DFT results

1. unsupported (011) nanosheet comprising 8 cationic layers of orthorhombic Pca21-ZrO<sub>2</sub>, bulk polarization along c, 1×2 supercell, OH⁻ on the positive termination and H⁺ on the negative one, each at a coverage of 3 per 76 Å² cell: r2SCAN+rVV10 (remark: not checked against measurements; it may have no barrier to the lower form; only metastable) polar displacement in the middle of the film as a fraction of the bulk value, along the bulk displacement direction 154 %, in-plane cation–anion polar displacement magnitude δ<sub>∥</sub> at the film center 0.314 Å, surface-normal component of the polar displacement at mid-thickness (cations vs. anions, toward the positive face) 0.317 Å
2. free-electron attachment to gas-phase As(CF<sub>3</sub>) producing the atomic arsenic anion and neutral CF<sub>3</sub>: ωB97M-V//ωB97X-D3(BJ) (remark: not checked against measurements) thermochemical threshold at 0 K 1.61 eV